First-principles data

At the PET-OMAD-S (machine-learned potential) level, Zn substituting for Hg (Zn_Hg) in stannite Cu2HgSnS4 (1 in 4) shows a substitution energy E_sub of -1.16 eV.
At the vdW-DF2 level, Te substituting for Mg (Te_Mg) in magnesium carbodiimide [R-3m, rhombohedral] (1 in 8) (remark: doubtful: it includes the strain energy of another functional's geometry) shows a substitution energy E_sub of 7.63 eV.
According to HSE06, In substituting for Ga (In_Ga) (site 2 of 2) in Rh4CuZnGa2 [P4/mmm, tetragonal] (1 in 8) (remark: doubtful: it includes the strain energy of another functional's geometry) has a substitution energy E_sub of 0.88 eV.
At the HSE06 level, Al substituting for Si (Al_Si) (site 2 of 2) in Ti5Si4 [P4_12_12, tetragonal] (1 in 16) shows a substitution energy E_sub of 1.35 eV.
At the PET-OMat-S (machine-learned potential) level, a substitutional Ru dopant (Ru_Cr) (12-fold site) in chromium metal [Pm-3n, cubic] (1 in 32) shows a substitution energy E_sub of -0.08 eV.
According to PBEsol, Re substituting for Hf in AlB2-type HfB2 [P6/mmm] (1 in 8) has a substitution energy E_sub of 3.74 eV.
According to HSE06, B substituting for C (B_C) in CN [Pnnm, orthorhombic] (1 in 16) (remark: doubtful: it includes the strain energy of another functional's geometry) has a substitution energy E_sub of -1.44 eV.
At the PET-OMAD-S (machine-learned potential) level, Si substituting for Pt (Si_Pt) in Pt2Al3 [P-3m1, trigonal] (1 in 18) shows a substitution energy E_sub of 3.32 eV.
According to PET-OMat-S (machine-learned potential), Zn substituting for Ga (Zn_Ga) in a sheet of RhGaSe3 (1 in 4) has a substitution energy E_sub of 0.49 eV.
According to rVV10, N substituting for S (site 2 of 4) in MnSb2S4 [P-1] (1 in 16) (remark: not the ground state; doubtful: the cells may differ in a second way, such as a distortion that only some of them made, so their differences needn't come from the stated change) has a substitution energy E_sub of 1.64 eV.
According to rev-vdW-DF2, Cu substituting for Ag (Cu_Ag) (next to 2 Ag, 4 Al and 6 Zn) in Ag3Zn4Al2 [C2/m, monoclinic] (1 in 12) (remark: doubtful: it includes the strain energy of another functional's geometry) has a substitution energy E_sub of -0.03 eV.
According to HSE06, Ga substituting for Ge (Ga_Ge) in La2Ir4GeAs3 [P-4m2, tetragonal] (1 in 4) has a substitution energy E_sub of 0.09 eV.
According to HSE06, Ca substituting for Na (Ca_Na) (site 1 of 2) in Na2SrSnCl6 [R3, rhombohedral] (1 in 8) (remark: doubtful: it includes the strain energy of another functional's geometry) has a substitution energy E_sub of 0.23 eV.
According to PBEsol+D3, Cd substituting for Cu in CuInTe2 [I-42d] (1 in 8) (remark: doubtful: it includes the strain energy of another functional's geometry) has a substitution energy E_sub of 0.34 eV.
According to r2SCAN, Se substituting for Sb (next to 4 In and 2 Sb) in In2Ga3Sb5 [F222] (1 in 15) has a substitution energy E_sub of -0.78 eV.
According to PET-OMat-S (machine-learned potential), Li substituting for Zn (Li_Zn) in Y2Co2Zn [P4/mbm, tetragonal] (1 in 6) has a substitution energy E_sub of 0.73 eV.